First-principles data

trilayer nickelate La$_{4}$Ni$_{3}$O$_{8}$
functional: r²SCAN
spin polarization ratio near the Fermi energy: -31.04 %
largest local magnetic moment (spin contribution): 0.740 μB

tetragonal Co$_{4}$PSi$_{3}$Y$_{2}$ (P4mm, tetragonal)
functional: HSE
remark: doubtful: the average over energy may be far from the value at the Fermi level itself, and can even change the other way
spin polarization ratio near the Fermi energy: 2.36 %

Ni8Ge (I4/mmm)
functional: BEEF-vdW
remark: doubtful: the average over energy may be far from the value at the Fermi level itself, and can even change the other way
spin polarization ratio near the Fermi energy: -37.52 %

V3Pd5 (Cmmm), neutral Pd vacancy (site 3 of 3), 32-atom cell
functional: r2SCAN+D3(BJ)
spin polarization ratio near the Fermi energy: 31.28 %
largest local magnetic moment (spin contribution): 1.765 μB

CoPd8 (I4/mmm), neutral B interstitial, 27-atom cell
functional: rMS-RPBEl
remark: doubtful
spin polarization ratio near the Fermi energy: -23.65 %
total spin moment per cell: 11.64 μB

monoclinic CuWO$_{4}$ (copper tungsten oxide) (P2$_{1}$/c, monoclinic), (001)-oriented surface, 7.9 Å film
functional: GGA-PBEsol
remark: not the ground state
spin polarization ratio near the Fermi energy: 20.42 %
largest local magnetic moment (spin contribution): 0.585 μB

triclinic Hf$_{2}$Pt$_{2}$Se$_{3}$Te$_{5}$ (P1, triclinic), vanadium substituting for Pt (site 2 of 2), 1 in 4
functional: r2SCAN+rVV10
spin polarization ratio near the Fermi energy: 32.98 %

monoclinic SnTaVS$_{6}$ (tin tantalum vanadium sulfide) (Cm, monoclinic), nanosheet, 1 layer
functional: MS-B86bl
spin polarization ratio near the Fermi energy: 85.51 %
largest local magnetic moment (spin contribution): 1.652 μB

rock salt NiO
functional: GGA-PBEsol
remark: not the ground state; doubtful
spin polarization ratio near the Fermi energy: -20.26 %

cubic Mg$_{7}$TiH$_{16}$ (magnesium titanium hydride) (Fm-3m, cubic)
functional: HSE
remark: doubtful
spin polarization ratio near the Fermi energy: -57.01 %

orthorhombic PrNiGe$_{2}$ (praseodymium nickel germanide) (Cmcm, orthorhombic), (001)-oriented surface, 4.2 Å film
functional: GGA-PBEsol
spin polarization ratio near the Fermi energy: 60.02 %
largest local magnetic moment (spin contribution): 2.045 μB

tetragonal Pr$_{2}$BiO$_{2}$ (praseodymium bismuth oxide) (I4/mmm, tetragonal), (101)-oriented surface, 3.8 Å film
functional: r²SCAN
remark: doubtful
spin polarization ratio near the Fermi energy: 22.55 %

monoclinic intermetallic Fe$_{4}$Pd$_{3}$Ni (C2/m, monoclinic), (010)-oriented surface, 6.8 Å film
functional: GGA-PBEsol
remark: doubtful
spin polarization ratio near the Fermi energy: -65.01 %

tetragonal intermetallic Sc$_{3}$TaCo$_{4}$ (P4/mmm, tetragonal)
functional: GGA-PBEsol
spin polarization ratio near the Fermi energy: 10.68 %
largest local magnetic moment (spin contribution): 0.558 μB

tetragonal intermetallic HfTiAu$_{10}$Zn$_{8}$ (I4/mmm, tetragonal)
functional: r²SCAN
spin polarization ratio near the Fermi energy: 9.98 %

cubic CsFeF$_{3}$ (cesium iron fluoride) (Pm-3m, cubic), neutral H$_\text{i}$ defect, 35-atom cell
functional: r2SCAN+rVV10
spin polarization ratio near the Fermi energy: -100 %
total spin moment per cell: 29 μB
largest local magnetic moment (spin contribution): 3.589 μB

tetragonal Ag$_{2}$Ba$_{2}$CoO$_{2}$Se$_{2}$ (I4/mmm, tetragonal), (100)-oriented surface, 8.1 Å film
functional: DFT-LDA
spin polarization ratio near the Fermi energy: -64.42 %
largest local magnetic moment (spin contribution): 2.194 μB

intermetallic Co$_{2}$Pt, (001) thin film, about 11 Å thick, with Fe for the outermost Co
functional: mBEEF
remark: doubtful
spin polarization ratio near the Fermi energy: -66.80 %

La2Rh2Bi, (100) film, about 8 Å thick (on the ordered crystal's own axes), with Ce for the outermost La
functional: GGA-PBEsol
spin polarization ratio near the Fermi energy: 79.59 %
largest local magnetic moment (spin contribution): 0.606 μB

cubic intermetallic Fe$_{2}$NiGa (F-43m, cubic), (110)-oriented surface, 6.0 Å film
functional: r²SCAN
remark: doubtful
spin polarization ratio near the Fermi energy: -38.02 %

Heusler GdInPd$_{2}$, (110)-oriented surface, 4.8 Å film
functional: HISS
spin polarization ratio near the Fermi energy: 11.75 %
largest local magnetic moment (spin contribution): 7.086 μB

hexagonal Ca$_{6}$FeN$_{5}$ (calcium iron nitride) (P6$_{3}$/mcm, hexagonal)
functional: r2SCAN+rVV10
spin polarization ratio near the Fermi energy: 99.61 %
largest local magnetic moment (spin contribution): 2.286 μB

cubic MgCr$_{5}$Se$_{8}$ (magnesium chromium selenide) (F-43m, cubic)
functional: r²SCAN
spin polarization ratio near the Fermi energy: 99.86 %
largest local magnetic moment (spin contribution): 3.751 μB

orthorhombic intermetallic VCr$_{2}$Pd (Ama2, orthorhombic)
functional: r²SCAN
remark: doubtful
spin polarization ratio near the Fermi energy: -4.84 %
largest local magnetic moment (spin contribution): 2.284 μB